Simulation summary

We ran RPBE//rev-vdW-DF2 on the reaction of adsorbed Si2H6 with adsorbed F to form adsorbed SiH3SiH2 and adsorbed HF on the Si-terminated (110) facet of Mo3Si (remark: not checked against measurements; an adsorbate has partly split) and found that its reaction energy (each species adsorbed separately) is 0.62 eV.

We ran RPBE//rev-vdW-DF2 on the reaction Mo((CH3)3CN)2(N(CH3)2)2* → Mo((CH3)3CN)(N(CH3)2)2* + (CH3)3CN* on Mo(110) precovered with 9.1 O per nm² (1.75 nm² cell) (remark: this method puts whole depositions too far uphill; the layer rearranges into a higher form than its reference, and a lower one may exist) and found that its reaction energy (each species adsorbed separately) is -2.90 eV.

We ran optB88-vdW//rev-vdW-DF2 on the reaction Rh(Me-amd)* + H* → Rh* + HMe-amd* on Al/Rh-terminated RhAl(110) (HMe-amd: N,N'-dimethylacetamidine, Me-amd: N,N'-dimethylacetamidinate) (remark: this method puts whole depositions too far uphill) and found that its reaction energy (each species adsorbed separately) is 0.37 eV.

When the reaction Ru(acac)3* + H* → Ru(acac)2* + Hacac* on Ru/Si-terminated CsCl-type RuSi(110) (Hacac: acetylacetone (enol), acac: acetylacetonate) is calculated with r2SCAN+rVV10//rev-vdW-DF2 (remark: this method puts whole depositions too far uphill), the reaction energy (each species adsorbed separately) is -1.32 eV.

When Br atom transfer from adsorbed AlH(CH3)Br to the Al-terminated Al3Ta(110) surface, leaving AlH(CH3)* is calculated with rev-vdW-DF2 (remark: this method puts whole depositions too far uphill), the reaction energy (each species adsorbed separately) is 0.39 eV.

When the reaction Hf-O + CH3OH → Hf-OCH3 + H-O of one molecule with one Hf-O bond in amorphous HfO2 (lowest found in a search over such bonds) is calculated with r2SCAN+rVV10 (remark: this method missed its lab check on reaction energies; a learned potential made the glass; the search is unsure in glasses with a metal; the attacked bond doesn't fully break), the reaction energy (from the free gas and the empty glass, negative if favourable) is -0.39 eV.

We ran rev-vdW-DF2 on r2SCAN+rVV10 geometries on the reaction Si-CH3 + H2O → Si-OH + CH4 of one molecule with one Si-CH3 bond in methylated silica glass (SiCOH) with three Si atoms for every two methyl groups (simulation cell Si27C18O45H54) (mean over 3 typical bonds) (remark: the same calculation in r2SCAN+rVV10 missed its lab check on reaction energies; the glass is a bond-switching model) and found that its reaction energy (from the free gas and the empty glass, with the by-product removed to the gas, negative if favourable) is -1.08 eV.

We ran HSE06-D3(BJ)//r2SCAN+rVV10 on the ligand transfer F* + Al(CH3)3 → CH3* + AlF(CH3)2, which hands CH3 to a top Ga atom (originally bonded to 3 F and 2 O; already with 2 CH3 in place of as many F; already 2.8 Å from its original site) on fluorinated (010)-oriented beta-phase Ga2O3, fluorine areal density 11.6×10¹⁴ cm⁻² (1.37 nm² cell) (remark: not checked against measurements; a surface atom is also pulled from its site; the surface is metastable, as it has a lower form) and found that its reaction energy (from the separated reactants to the adsorbed products, before desorption) is -1.33 eV.